Calculated properties

TPSS run on orthorhombic BeIBr (Ima2) finished: calculated band gap = 4.78 eV
rev-vdW-DF2 run on trigonal NbMo2ReS8 (P3m1), +1.5% biaxial strain in the (0001) plane finished: unit-cell edge length a = 3.269 Å, c = 24.03 Å, mass density = 5.431 g/cm3, average distance from each atom to its closest neighbor = 2.432 Å, smallest first-neighbour distance of rhenium = 2.396 Å, largest Re–ligand distance in the first coordination shell = 2.407 Å